Calculated properties

r2SCAN molecular dynamics gives one impact of a neutral 25 eV Ar atom on silicon (100)-(2×1) with each dimer atom bonded to one chlorine, after 3.4 per nm² of the chlorine is replaced by fluorine (along the normal, straight-in line passing 1.55 Å from F (z = +1.5 Å) and 1.89 Å from Si (z = 0), z from the top, slab at 0 K, depth convention positive below the host's highest atom) (remark: one trajectory, not a mean) a gain in potential energy (at 1.2 fs) of -0.02 eV, a gain in potential energy (at 7.1 fs) of 0.05 eV, a gain in potential energy (at 13 fs) of 0.60 eV, a gain in potential energy (at 19 fs) of 2.51 eV, a gain in potential energy (at 25.2 fs) of 3.75 eV and a gain in potential energy (at 31.8 fs) of 2.36 eV.

r2SCAN+rVV10 on rev-vdW-DF2 geometries predicts that an ordered monolayer of the thiol C8H18S (R-SH → RS* + ½ H2, R = octyl) on clean θ-TaN(0001) slab terminated in Ta (molecular coverage 3.84 nm⁻², 2 per periodic cell) (remark: not checked against measurements; the uncoated surface has a lower, rebuilt form) has a reaction energy per molecule (from the uncoated surface and the gas, negative if favourable) of -3.76 eV.

ωB97M-V//ωB97X-D3(BJ) predicts that the gas-phase abstraction reaction between Cu(Me-amd) and CH3 producing Cu(CH3NC(CH2)NCH3) plus CH4 (Me-amd: N,N'-dimethylacetamidinate) (remark: this method missed its lab check on transition metals' reaction enthalpies) has a reaction enthalpy at 298 K of -34.1 kJ/mol, a Gibbs energy of reaction at 100 °C and 1 bar of -28.9 kJ/mol, a Gibbs energy of reaction at 200 °C and 1 bar of -27.7 kJ/mol, a Gibbs energy of reaction at 300 °C and 1 bar of -26.4 kJ/mol and a Gibbs energy of reaction at 400 °C and 1 bar of -25.1 kJ/mol.

r2SCAN gives a Zr atom (bonded to 7 O at 2.12 to 2.57 Å; 2.0 Å from the defect's centre; 5.2 Å into the orthorhombic Hf0.5Zr0.5O2 from the electrode's outer plane that the polarization points towards) at an O vacancy (3.9 Å into the orthorhombic Hf0.5Zr0.5O2 from the electrode's outer plane that the polarization points towards) in a stack of orthorhombic Hf0.5Zr0.5O2 capacitor with TiN(111) electrodes and an excess of 5.6 oxygen atoms per nm² (remark: one small model of the interface; the oxide has a head-to-head domain wall) a Bader charge of Zr (ground state) of 2.21 e.

PBEsol predicts that the band of the Hf-O stretch of O bonded to Hf and Mo (mixed with the skeletal bend at Mo bonded to Cl, N and four O; the lower in wavenumber of 2 such; one mode per cell) at the reacting site after the step N-H* + MoO2Cl2 → N-MoO2Cl* + HCl on aminated monoclinic HfO2(001) with surface densities of 3.8 bridging NH2/nm² and 3.8 bridging OH/nm² (cell area 1.1 nm²) (remark: not checked against measurements; the product may have lower forms; less sure, as it couples to atoms that were held) has an infrared intensity (per cell, field normal to the surface) of 1.7 km/mol.

r2SCAN gives a Zn atom (bonded to 5 O; 3.57 Å from the defect) at an O vacancy holding two H (charge +2; as one H on metal and a hydroxyl; the missing O was bonded to 3 In and 1 Zn; nearest metals In at 2.0 Å, Zn at 2.3 Å, In at 2.4 Å, In at 2.8 Å and Zn at 2.8 Å) in amorphous In-Ga-Zn oxide (In:Ga:Zn = 2:1:3) (remark: such values missed their lab check; a learned potential made the glass; the sign means little, as η is near 1) a quadrupole coupling C_Q of ⁶⁷Zn of -14.6 MHz and a field-gradient asymmetry η of 0.98.

ωB97M-V//ωB97X-D3(BJ) gives gas-phase ligand exchange between GaF3 and SiCl4 to form GaClF2 and SiCl3F (remark: not checked against measurements) an activation enthalpy at 298 K (from separated reactants, singlet path) of -13.4 kJ/mol.

r2SCAN+rVV10 gives monolayer GaSe-type InS on a polar monolayer of α-In2Se3-type Ga2Se3 (1×1 on 1×1 cells, the polar layer strained to fit, the polar layer's dipole towards GaSe-type InS, which lies on its fourfold side) (remark: not checked against measurements) a calculated band gap of 0.91 eV.

G0W0@ωB97X-D3(BJ)//ωB97X-D3(BJ) gives gaseous GaH3(SMe2) (name: (dimethyl sulfide)trihydridogallium) a binding energy of occupied level 1 (counted from the highest, with levels of like energy grouped) of 10.2 eV.

r2SCAN ΔSCF on r2SCAN+rVV10 geometries predicts that an N atom (in C8H25HfN4; bonded to 2 C and Hf; one of 3 alike) of reacted Hf(NMe2)4 (split into C6H18HfN3 (on O) and C2H7N (with H from the slab, with no bond to the surface)) on AlN (10-10) face with all top aluminum sites singly occupied by OH and all top nitrogen sites singly occupied by hydrogen (adsorption density 1.08 nm⁻²) (remark: its lab check passed, but had no case like this; the surface is metastable, as it has a lower form; other products may be lower) has a core-level N 1s binding energy (from the vacuum level of the adsorbate-free surface, calibrated to one measured line) of 401.66 eV, a core-level N 1s binding-energy shift (relative to the substrate's own line) of -0.13 eV, an initial-state part of the N 1s shift (relative to the substrate's own line) of -0.74 eV and a final-state (screening) part of the N 1s shift (relative to the substrate's own line) of 0.61 eV.

rev-vdW-DF2 gives the reaction SiH2I2* → SiH2I* + I* on Ni/Si-terminated NiSi(111) precovered with 1.9 (EtCp) per nm² (1.54 nm² cell) (remark: not checked against measurements) a reaction energy (each species adsorbed separately) of -1.29 eV.

HSE06 on r2SCAN+rVV10 geometries predicts that Sc-substituted polar orthorhombic HfO2 with Sc on 6.25% of cation sites and 1.56% of the O sites vacant to compensate it ((001) epitaxial film, biaxial strain of -2%, alloy modelled by one Hf30Sc2O63 SQS, spatially uniform switching via a tetragonal structure) (remark: not checked against measurements) has a switching barrier of 60.6 meV per formula unit.